We ran HSEsol on Ag4Al3 (I4mm) and found that its average DOS within approximately ±0.4 eV of the Fermi level is 0.280 states/eV per atom.
We ran vdW-DF2 on RuPt4NiGe4 (Amm2, orthorhombic) and found that its average DOS within approximately ±0.4 eV of the Fermi level is 0.484 states/eV per atom.
We ran DFT (LDA) on Ti6Co5Cu (Immm) and found that its average DOS within approximately ±0.4 eV of the Fermi level is 1.219 states/eV per atom and its maximum atom-resolved spin moment is 0.008 Bohr magnetons.
When neutral Ga_Ni (next to 6 Ga, 1 Ge and 6 Ni) in Ni4Ga3Ge (R3, rhombohedral) (calculated in a cell of 32 atoms) is calculated with SOGGA, the average DOS within approximately ±0.4 eV of the Fermi level is 0.339 states/eV per atom.